Computed values

α-quartz SiO$_{2}$(0001) with a geminal silanol density of 9.7 nm⁻², N atom (in C8H26N4Sn; bonded to H, 2 C and Sn) of reacted Sn(NMe2)4 (turned into C8H26N4Sn (with H2 from the slab, on O)), coverage 0.70 per nm² by r²SCAN ΔSCF on r²SCAN+rVV10 geometries (remark: its lab check passed, but had no case like this; other products may be lower) -> core-level N 1s binding energy (from the vacuum level of the adsorbate-free surface, calibrated to one measured line) 406.27 eV